DFT results

Formula	Symmetry	System	Method	Remark	Result
cubic C	Fd-3m, cubic	substitutional technetium, charge +1, spin 1, about Td symmetry, nucleus: C with 4 C at 1.51 to 1.56 Å, 2.58 Å from the atom with the most spin, mean of 12 alike	PBEsol on HSE06 geometries	-	isotropic ¹³C hyperfine coupling a 17.4 MHz; axial ¹³C hyperfine coupling b (A∥ = a + 2b) 2.11 MHz; net spin on the atom (in its Voronoi cell) 0.028 electrons
3C-SiC	-	aluminum-for-silicon substitution paired with a boron-for-silicon substitution, 3C polytype, charge -1, spin 1/2, about Cs symmetry, nucleus: C with 4 Si at 1.88 to 1.89 Å, 2.97 Å from the atom with the most spin, mean of 2 alike	r²SCAN on HSE06 geometries	in a test radical the isotropic part was over 25% off the all-electron value	isotropic ¹³C hyperfine coupling a 9.00 MHz; axial ¹³C hyperfine coupling b (A∥ = a + 2b) 4.50 MHz